Simulation summary

1. Ti₃Ag [Pm3̄m]: PBE (remark: doubtful) mean Fermi velocity 1.621 10⁵ m/s
2. ordered In₀.₅Ga₀.₅Se₀.₅Te₀.₅ [P4mm]: PBEsol mean Fermi velocity 8.169 10⁵ m/s
3. CuAl [R-3m]: LDA (remark: doubtful) mean Fermi velocity 8.822 10⁵ m/s
4. ordered Ta₀.₅Nb₀.₅As₀.₅P₀.₅ [P3m1]: RPBE (remark: doubtful) mean Fermi velocity 2.928 10⁵ m/s
5. Au3Cu [Pm-3m]: WC mean Fermi velocity 8.235 10⁵ m/s
6. CoCu₃ [Pmm2]: WC (remark: doubtful) mean Fermi velocity 2.852 10⁵ m/s
7. hcp lanthanum [P6₃/mmc], under biaxial strain of +3% in the (0001) plane, other dimensions fixed: LDA (remark: doubtful) mean Fermi velocity 3.549 10⁵ m/s
8. AgGaSn [I4mm], biaxial ε_∥ = +1%, (001) plane: PBEsol (remark: doubtful) mean Fermi velocity 10.64 10⁵ m/s, energy relative to the unstrained cell 1.201 meV/atom
9. YbSi [Cmcm]: WC mean Fermi velocity 0.713 10⁵ m/s
10. Mn2SeTe [P3m1]: PBEsol (remark: not the ground state) mean Fermi velocity 1.446 10⁵ m/s, shear modulus (Hill average) 7.67 GPa, Young's modulus (Hill average) 21.91 GPa, elastic constant C11 61.23 GPa, elastic constant C12 46.61 GPa, elastic constant C13 42.13 GPa
11. FePt2Cu [P4/mmm]: PBEsol (remark: not the ground state) mean Fermi velocity 3.681 10⁵ m/s, spin polarisation near the Fermi level -59.78 %, largest spin moment on one atom 3.133 μB
12. Pt₃Cd [Pm3̄m], at the lattice parameters of Pt₃Zn: PBEsol (remark: doubtful) mean Fermi velocity 4.362 10⁵ m/s